First-principles data

r²SCAN on HSE06 geometries gives the point defect $\mathrm{S_{O}}$ in alpha-quartz SiO$_{2}$ (charge +1, spin 1/2, about C1 symmetry, nucleus: O with 2 Si at 1.62 Å, 2.93 Å from the atom with the most spin) an eQV_zz/h at the ¹⁷O nucleus of -4.98 MHz and a Voronoi atomic spin population ρ of 0.029 electrons.
r²SCAN on HSE06 geometries gives Co on Ga's site in InGaZnO4 [P2/m] (Ga and Zn ordered in rows, charge 0, spin 2, about Cs symmetry, nucleus: O with 1 Co at 1.87 Å, 1 Ga at 1.89 Å and 1 Zn at 2.01 Å, 1.87 Å from the atom with the most spin, mean of 2 alike) an eQV_zz/h at the ¹⁷O nucleus of 4.24 MHz and a Voronoi atomic spin population ρ of 0.216 electrons.
PBEsol on HSE06 geometries predicts that the point defect $\mathrm{Al_{Hf}}$ in monoclinic HfO$_{2}$ (charge +1, spin 1, about C1 symmetry, nucleus: O with 3 Hf at 2.03 to 2.18 Å, 2.71 Å from the atom with the most spin) (remark: a lower, rearranged state exists; the sign means little, as η is near 1) has an eQV_zz/h at the ¹⁷O nucleus of 1.16 MHz.
r²SCAN on HSE06 geometries gives a nearest-neighbor $\mathrm{C_{Al}}$–$\mathrm{V_{Al}}$ pair in alpha-Al$_{2}$O$_{3}$ [R$\bar{3}$c] (charge +3, spin 5/2, about C1 symmetry, nucleus: O with 3 Al at 1.89 to 2.00 Å, with the most spin, mean of 3 alike) an eQV_zz/h at the ¹⁷O nucleus of -10.6 MHz and a Voronoi atomic spin population ρ of 0.719 electrons.
r²SCAN on HSE06 geometries gives the point defect $\mathrm{P_{Si}}$ in zircon-type HfSiO$_{4}$ (charge -2, spin 1/2, about C1 symmetry, nucleus: O with 1 P at 1.68 Å and 2 Hf at 2.09 to 2.19 Å, 1.68 Å from the atom with the most spin) (remark: this charge is never the stable one) an eQV_zz/h at the ¹⁷O nucleus of -3.01 MHz and a Voronoi atomic spin population ρ of 0.110 electrons.
r²SCAN on HSE06 geometries gives O on N's site next to a vacancy of Si in Si2N2O [Cmc21] (charge -2, spin 1/2, about C1 symmetry, nucleus: O with 2 Si at 1.62 Å, part of the defect, 3.04 Å from the atom with the most spin) an eQV_zz/h at the ¹⁷O nucleus of -4.75 MHz and a Voronoi atomic spin population ρ of -0.001 electrons.
r²SCAN on HSE06 geometries gives a nearest-neighbor $\mathrm{N_{O}}$–$\mathrm{V_{O}}$ pair in ZnO (charge 0, spin 1/2, about Cs symmetry, nucleus: O with 4 Zn at 1.95 to 1.99 Å, 1.95 Å from the atom with the most spin, mean of 2 alike) (remark: this charge is never the stable one) an eQV_zz/h at the ¹⁷O nucleus of -0.74 MHz and a Voronoi atomic spin population ρ of 0.029 electrons.
r²SCAN on HSE06 geometries predicts that the point defect $\mathrm{V_{Ti}}$ in rutile TiO$_{2}$ [P4$_{2}$/mnm] (charge 0, spin 1, about C1 symmetry, nucleus: O with 3 Ti at 1.93 to 2.05 Å, 2.65 Å from the atom with the most spin) (remark: the state is in doubt) has an eQV_zz/h at the ¹⁷O nucleus of 1.41 MHz and a Voronoi atomic spin population ρ of 0.025 electrons.
PBEsol on HSE06 geometries predicts that the point defect $\mathrm{V_{Zr}}$ in ZrSiO$_{4}$ [I4$_{1}$/amd] (charge +1, spin 1/2, about C1 symmetry, nucleus: O with 1 Si at 1.63 Å and 2 Zr at 2.11 to 2.32 Å, 2.77 Å from the atom with the most spin) (remark: the state is in doubt; the sign means little, as η is near 1) has an eQV_zz/h at the ¹⁷O nucleus of 2.48 MHz.
r²SCAN on HSE06 geometries predicts that a nearest-neighbor $\mathrm{O_{N}}$–$\mathrm{V_{Al}}$ pair in AlN (charge -1, spin 1/2, about C1 symmetry, nucleus: O with 3 Al at 1.81 to 1.82 Å, part of the defect, 3.56 Å from the atom with the most spin) has an eQV_zz/h at the ¹⁷O nucleus of 3.37 MHz and a Voronoi atomic spin population ρ of 0.000 electrons.